{"compound": "cubic zinc monosulfide", "system": "Co at an interstitial site (Co_i)", "method": "DD-RSH-CAM", "distance from the Co atom to its nearest neighbour, S (charge +2) [Å]": 2.33, "distance from the Co atom to its nearest neighbour, Zn (charge +1) [Å]": 2.53}